DFT-HSE06 run on B4NPAs2 (Pmm2), at 1.5 GPa finished: computed band gap = 0.00 eV
revPBE+D3(BJ) run on Al₃GaAs₄ (P-43m, no. 215), -0.75% (111) biaxial strain finished: energy relative to the unstrained cell = 0.466 meV/atom, mean in-plane stress, positive in tension = -1.384 GPa
DFT-PBEsol run on NaCdO2 (R-3m) finished: volume = 12.8 Å³/atom
DFT-r2SCAN run on Sc₃CoC₄ (Immm, no. 71), -3% axial strain along [100] at fixed cross-section finished: density of states within about 0.2 eV of the Fermi level = 0.348 states/eV per atom, energy relative to the unstrained cell = 10.63 meV/atom, uniaxial stress, positive in tension = -10.11 GPa
DFT-PBEsol run on lanthanum silver oxysulfide (P3m1, no. 156), 1 GPa finished: change in volume = -1.146 %
DFT-r2SCAN run on TaMo₃C₄ (Pm-3m, no. 221) finished: Poisson's ratio (Hill average) = 0.275, longitudinal speed of sound in a polycrystal = 7.634 km/s, transverse speed of sound in a polycrystal = 4.255 km/s, elastic Debye temperature = 642.8 K
DFT-r2SCAN run on Zr₂TiGeO₈ (Cm, no. 8), +1% (100) biaxial strain finished: longest distance from Ti to its first shell of neighbours = 2.400 Å, strain normal to the (100) plane = -0.915 %
DFT (LDA) run on CuI (P4/nmm), -2% uniaxial strain along [110] finished: computed band gap = 1.72 eV; vs measured: unstrained CuI (zincblende, F-43m): band gap = 3.1 eV
rVV10 run on PbSiCSn (R3m, no. 160) finished: lowest optical phonon at the zone centre (negative if imaginary) = 29.74 cm⁻¹
DFT-PBE run on MgAgAs-type LuAuSn, 1 GPa (remark: without LO-TO splitting) finished: highest zone-center phonon frequency = 138 cm-1
DFT-HSE06 run on Sr₂SnTiO₆ (Pmm2, no. 25), constrained to the Ba₂SnTiO₆ lattice finished: computed band gap = 3.53 eV
DFT-PBEsol run on MnFe₂ (C2/m, no. 12), uniaxial [001] strain of -1.2% finished: net magnetic moment = 0.00 μB/atom
PET-OMat-S (machine-learned potential) run on Cd₄Sb₆ICl (C2, no. 5) (remark: without LO-TO splitting) finished: highest zone-center phonon frequency = 176 cm-1
optB86b-vdW run on HfZrNbN₃ (P3m1, no. 156) finished: density of states within about 0.4 eV of the Fermi level = 0.354 states/eV per atom
DFT-PBEsol run on fluorite-type PtSn₂ finished: density = 10.73 g/cm³, mean distance to the nearest neighbour = 2.790 Å, lattice constant a = 6.444 Å, mean distance from the Sn site to its 4 nearest neighbours = 2.790 Å; vs measured: a = 6.425 Å (fluorite type)
SCAN run on Fe₄GaAlB₄ (Cmmm, no. 65), moments aligned ferromagnetically finished: density of states within about 0.2 eV of the Fermi level = 0.165 states/eV per atom, spin polarisation near the Fermi level = 39.28 %, largest spin moment on one atom = 1.603 μB
PBE+D3(BJ) run on ZnO (F-43m), +0.8% uniaxial strain along [111] finished: energy relative to the unstrained cell = 0.352 meV/atom, uniaxial stress, positive in tension = 1.286 GPa
DFT-PBEsol run on TaNO (C2/m) (remark: doubtful) finished: hole mass (harmonic mean over directions) = 1.066 m_e
DFT (LDA) run on tetragonal tin(II) fluoride, uniaxial [001] strain of +3% finished: mean electron effective mass = 0.64 m_e
DFT-PBEsol run on TaNbC (P2/m, no. 10), +0.5% (001) biaxial strain finished: longest distance from C to its first shell of neighbours = 2.185 Å, strain normal to the (001) plane = -0.358 %
PBE+D3(BJ) run on Al2Se3 (P-3m1), +2.4% uniaxial strain along [1-100], other dimensions held finished: mean distance to the nearest neighbour = 2.511 Å, shortest distance from Se to its first shell of neighbours = 2.453 Å, longest distance from Se to its first shell of neighbours = 2.810 Å
DFT-PBEsol run on AuAgIn₈ (C222, no. 21) finished: lowest optical phonon at the zone centre (negative if imaginary) = 27.15 cm⁻¹
PET-OMAD-S (machine-learned potential) run on MgAg₂Au (Fm-3m, no. 225) finished: formation energy = -0.22 eV/atom
GW (G₀W₀@LDA) run on beta-silicon carbide, +1% (001) biaxial strain finished: computed band gap = 2.11 eV; vs measured: unstrained SiC (3C, F-43m): band gap = 2.2 eV (bulk)